First-principles data

## molybdenum phosphide, (10-10) film, roughly 14 Å in thickness, outermost P sites occupied by As
DFT (PBE) results
density of states N(E) averaged over approximately E_F ± 0.2 eV: 0.524 states/eV per atom